Computed values

NbHfPb₂O₆ in Fm3̄m; SevenNet-0 (machine-learned potential); ΔE relative to P4/mmm 7.99 meV atom⁻¹
monoclinic CoGe in C2/m; HSE06 (remark: doubtful: it includes the strain energy of another functional's geometry); heat of formation 0.07 eV/atom